Calculated properties

r²SCAN predicts that a neutral Si vacancy in Ca3CuIn3Si2 (space group P31m) (27-atom cell, from the pure elements) has a formation energy E_f of 0.7 eV.
LAK predicts that a neutral La vacancy in antiperovskite La3InN (space group Pm-3m) (40-atom cell, from the pure elements) (remark: doubtful: it includes the strain energy of another functional's geometry) has a formation energy E_f of 1.6 eV.